Computed values

Task: estimate the r²SCAN+rVV10 result for the ligand transfer F* + AlCl(CH3)2 → Cl* + AlF(CH3)2, which hands Cl to the added Al atom (originally bonded to 5 F; already with 1 Cl in place of as many F) on α-AlF3(01-12) with an added AlF3 monomer (1.92 nm² supercell).
Answer: equilibrium length of the newly formed Cl-Al bond in the optimized product structure 2.35 Å